Computed values

crystal  symmetry  method  result
tetragonal RbV2HSe2  No. 123  HSE06 hybrid DFT  calculated min. direct gap 2.05 eV; density ρ 4.66 g/cc
NaSr4O4F  I4/m  HSEsol  calculated E_gap 5.04 eV